DFT results

PBE0-D3(BJ)/SMD//B3LYP-D4 gives HF2⁻-induced Ge–Ge cleavage of Ge(GeH3)(OH)2-GeH3 in water (cluster model for Ge) (3 further explicit waters, etchant at 1 mol/L, associative path) (remark: this method missed its lab check; the change with temperature is unreliable; ωB97M-V's barriers for Ge and SiGe are far above those from measured etch rates) a log10 of the Eyring rate per bond in s⁻¹ (80 °C, 1 mol/L of etchant) of -5.4.

DFT (r2SCAN) predicts that an O atom (bonded to 2 In and 2 Ga at 2.00 to 2.22 Å) in a-In-Ga-O (cation ratio In:Ga = 1:2) (defect-free, quenched sample 4) (remark: such values missed their lab check; a learned potential made the glass) has a quadrupole coupling C_Q of ¹⁷O of 1.70 MHz and a field-gradient asymmetry η of 0.53.

hybrid DFT (HSE06) predicts that Sc_Hf in ferroelectric orthorhombic HfO2 (charge +1, spin 1, about C1 symmetry, nucleus: O with 2 Hf at 2.03 to 2.13 Å and 1 Sc at 2.13 Å, 2.65 Å from the atom with the most spin) (remark: a lower, rearranged state exists; the electron may be partly the host's own) has a net p spin on the atom (in its PAW sphere) of 0.062 electrons.

ωB97M-V/SMD//B3LYP-D4 predicts that the aqueous reaction of OH⁻ and N(CH3)4⁺ with Si(NHSiH3)2(NH2)-NHSiH3 (a model cluster for Si3N4) that breaks the Si–N bond (3 further explicit waters, etchant at 1 mol/L, its parts already together, associative path) (remark: this method missed its lab check; in ωB97M-V/SMD it lies below a neighboring minimum, so is no barrier from that side) has a Gibbs energy of the third transition state relative to the separated reactants (Si-N breaks, 25 °C) of 38.1 kJ/mol.

hybrid DFT (HSE06) predicts that Nb_Si in β-Si3N4 (charge -1, spin 1, about Cs symmetry, nucleus: Nb with 5 N at 1.96 to 2.60 Å, part of the defect and with the most spin) (remark: transition-metal guests' couplings missed their lab check; much of the isotropic part may be the PAW potential's error; the PAW potential put a test molecule's isotropic part far off; the orbital term is left out, and may be large) has an isotropic ⁹³Nb hyperfine coupling a of -193 MHz.

DD-PBE0 on HSE06 geometries gives the Si_Al–C_Al center in sapphire (Al2O3) (charge -1, spin 1/2, about C1 symmetry, nucleus: O with 1 C at 1.43 Å and 3 Al at 1.92 to 2.07 Å, 1.43 Å from the atom with the most spin) an isotropic ¹⁷O hyperfine coupling a of -18.1 MHz, an axial ¹⁷O hyperfine coupling b (A∥ = a + 2b) of -11.2 MHz, a quadrupole coupling eQVzz/h of ¹⁷O of -7.96 MHz and a net spin on the atom (in its Voronoi cell) of 0.055 electrons.

DFT (r2SCAN) predicts that Mg_Si in 4H-SiC (4H polytype, charge +1, C3v symmetry, local vibrational mode: the 3rd highest of 3, mostly of atoms other than the defect's Mg, in a phonon gap) has a share of the mode's kinetic energy (on a C 2.15 Å from the defect's Mg) of 0.33, a share of the mode's kinetic energy (on a C 2.11 Å from the defect's Mg, the higher in share of 2 such) of 0.08, a share of the mode's kinetic energy (on a C 2.11 Å from the defect's Mg, the lower in share of 2 such) of 0.05, a share of the mode's kinetic energy (on a C 2.10 Å from the defect's Mg) of 0.04 and a share of the mode's kinetic energy (on the defect's Mg) of 0.03.

DFT (r2SCAN) gives an O atom (bonded to 3 In and 1 Zn at 2.04 to 2.33 Å) in amorphous In-Ga-Zn-O (In:Ga:Zn = 2:1:3) (defect-free, quenched sample 5) (remark: such values missed their lab check; a learned potential made the glass) a quadrupole coupling C_Q of ¹⁷O of -3.81 MHz and a field-gradient asymmetry η of 0.68.

harmonic transition-state theory on rev-vdW-DF2 gives the dissociation of adsorbed (CH3)2NNH2 to adsorbed N(CH3)2 and NH2 on the Mo(110) surface with CO preadsorbed at a coverage of 10.7 nm⁻² (1.12 nm² cell) (remark: this method missed its lab check on clean surfaces' barriers; any barrier to entering the layer is left out; may be too fast, as any rise to the separated fragments isn't counted) a log10 of the reaction probability per collision from the gas (300 °C, if the layer doesn't block it) of -4.0.

HSE06 ΔSCF on r2SCAN geometries predicts that an In atom (neighbours O at 2.13, 2.18, 2.22, 2.25 and 2.41 Å; H at 1.90 Å; nearest metal Zn at 3.20 Å; 1.9 Å from the defect) at interstitial H (charge -1; as H on metal; nearest metals In at 1.9 Å, In at 2.0 Å, Ga at 3.0 Å, Ga at 3.2 Å and In at 3.4 Å) in amorphous In-Ga-Zn-O (In:Ga:Zn = 2:3:1) (remark: not checked against measurements; a learned potential made the glass; the structure isn't a minimum in HSE06; usually not the lowest form at this charge; without the cell's charged background, about 0.2 eV higher per unit of positive charge) has a core-level In 3d binding-energy shift (relative to its element's mean in the defect-free film) of 0.01 eV.

DFT (r2SCAN) gives the N_P–Be_In center in zinc-blende InP (No. 216) (in its lowest form at each charge) (remark: the pair may not be bound) a lowest principal value of the elastic dipole (positive if it expands the crystal) (charge -1, Fermi level at the valence band top) of -23.8 eV, a middle principal value of the elastic dipole (positive if it expands the crystal) (charge -1, Fermi level at the valence band top) of -20.5 eV and a highest principal value of the elastic dipole (positive if it expands the crystal) (charge -1, Fermi level at the valence band top) of -20.5 eV.

DD-PBE0 on HSE06 geometries predicts that Mn on Ga's site next to S on N's site in wurtzite GaN (P63mc) (charge 0, spin 5/2, about Cs symmetry, nucleus: Ga with 4 N at 1.91 to 1.97 Å, 3.3 Å from the atom with the most spin) (remark: the isotropic part lacks core polarization) has an isotropic ⁶⁹Ga hyperfine coupling a of 9.78 MHz and an axial ⁶⁹Ga hyperfine coupling b (A∥ = a + 2b) of 0.78 MHz.

RPBE on r2SCAN geometries predicts that iron diffusion via vacancies in TaC (No. 225) (on C's site, paired with a vacancy of C) (remark: not checked against measurements) has a solute-vacancy binding energy (positive if they attract) of 0.10 eV.

HSE06 on r2SCAN geometries gives rutile GeO2 (P42/mnm) with Ti on 4.17% of the Ge sites (1.5×10²¹ cm⁻³) (periodic array of neutral dopants, at the undoped r2SCAN lattice, no spin-orbit coupling) (remark: not checked against measurements) a mean energy of the lowest Ti d level in the conduction band (above the valence band edge) of 4.11 eV, a bottom of the lowest Ti d level in the conduction band (above the valence band edge) of 4.10 eV, a top of the lowest Ti d level in the conduction band (above the valence band edge) of 4.11 eV, a filling of the lowest Ti d level in the conduction band of 0.0 % and a share on Ti of the lowest Ti d level in the conduction band of 84 %.

DFT (r2SCAN) gives an O atom (bonded to 1 In and 2 Ga at 1.79 to 2.10 Å) in a-In-Ga-O (cation ratio In:Ga = 1:5) (defect-free, quenched sample 6) (remark: such values missed their lab check; a learned potential made the glass) a quadrupole coupling C_Q of ¹⁷O of 4.76 MHz and a field-gradient asymmetry η of 0.53.

transition-state theory on r2SCAN+rVV10 predicts that the reaction Sn-O + H2 → Sn-H + H-O of one molecule with one Sn-O bond in amorphous ZnSnO3 network (at one 2 Å bond picked as typical, with the attacked Sn bonded to 5 O, and the leaving O to 2 Sn and 1 Zn at angles of 126° and 132° to the bond) (remark: not checked against measurements; a learned potential made the glass; reducing the cations instead may be far more favourable; the attacked bond doesn't fully break; no tunnelling or back reaction) has a log10 of the prefactor in s⁻¹ (including the zero-point term, 25 °C) of 13.8, a log10 of the prefactor in s⁻¹ (including the zero-point term, 400 °C) of 13.1 and a log10 of the prefactor in s⁻¹ (including the zero-point term, 900 °C) of 12.8.

RPBE predicts that the Si_2Ge≡Si• center near the nitrided SiO2/Si0.75Ge0.25(110) interface (Si0.75Ge0.25 strained to match Si) (0.6 Å into the Si0.75Ge0.25 from interface 1, total charge 0, reaction: Si• + H2 → Si-H + H) (remark: one path at one site in one model; the same calculation in HSE06 missed its lab check) has a reaction energy from separated reactants to separated products of 1.32 eV.

r2SCAN ΔSCF predicts that the H_i–V_O center in alpha-SnO (No. 129) (charge +1, atom: O with 4 Sn at 2.19 to 2.29 Å, 2.6 Å from the defect) (remark: such values missed their lab check; the H fills the vacancy) has a core-level O 1s binding-energy shift (relative to the perfect crystal) of 0.23 eV, an initial-state part of the O 1s shift (relative to the perfect crystal) of 0.33 eV and a final-state (screening) part of the O 1s shift (relative to the perfect crystal) of -0.10 eV.

DD-r2SCAN gives the H_i–Ge_C center in C (No. 227) (net spin 1 μB at charge 0 and 0 μB at charge -1, in a metastable form at charge 0) (remark: the pair isn't bound at some charges; such values missed their lab check) an emission width at 0 K (electron capture at charge 0) of 0.28 eV and an emission width at 0 K (hole capture at charge -1) of 0.25 eV.

DFT-PBEsol predicts that Ti diffusion along the (11-22)[1-100] symmetric tilt grain boundary in hcp Ru (remark: the same calculation in r2SCAN missed its lab check) has a migration barrier of the pair of substitutional Ti and a vacancy on Ru sites (along [1-100]) of 2.11 eV and a migration barrier of the pair of substitutional Ti and a vacancy on Ru sites (along [11-2-3]) of 1.49 eV.

r2SCAN+rVV10 gives a surface O atom (bonded to H and Si, and to Ti of the adsorbate; donating an H bond to O; 0.1 Å above the adsorbate-free surface's top heavy atom) beside intact adsorbed TiI4 on Si(100)-(2×1), with one OH and one H on each dimer, and every OH on the same side of the row (coverage 0.85 per nm²) (remark: the surface is metastable, as it has a lower form) a bond length O-H of 0.98 Å, a bond length O-Si of 1.73 Å, a bond length O-Ti (to the adsorbate) of 2.20 Å and a hydrogen-bond length from H to its acceptor (donated to O) of 1.98 Å.

rev-vdW-DF2 with HSE06 band edges gives Br_S in Zn4SeS3 (No. 215) (an ordered alloy, with the pure elements as reservoirs) (remark: not checked against measurements) a formation energy with Fermi level in mid gap of 0.63 eV and a most stable charge with Fermi level in mid gap of 1 e.

r2SCAN ΔSCF on r2SCAN+rVV10 geometries gives a Cl atom (bonded to Ta) of intact adsorbed TaCl5 on bare Ir(111) slab (coverage 0.98 per nm²) (remark: not checked against measurements; a charge-transfer final state, so the main line may lie higher) a core-level Cl 2p3/2 binding-energy shift (relative to Cl bonded to Ta in gaseous TaCl5, a mean over 5 such atoms, after adding the adsorbate-free surface's work function) of -2.51 eV and a final-state (screening) part of the Cl 2p3/2 shift (relative to Cl bonded to Ta in gaseous TaCl5, a mean over 5 such atoms, after adding the adsorbate-free surface's work function) of -1.97 eV.

DFT (r2SCAN) predicts that C on O's site with added H near the interface of amorphous HfO2 on amorphous InGa3Zn2O8 (6.8 Å into the amorphous InGa3Zn2O8 from interface 2) (remark: one site in one model; includes a wider rearrangement of the stack; an unsure charge correction; its depth differs with its charge; not checked against measurements) has a binding energy (positive if bound) relative to a free H atom (charge +4 before and after) of 2.39 eV.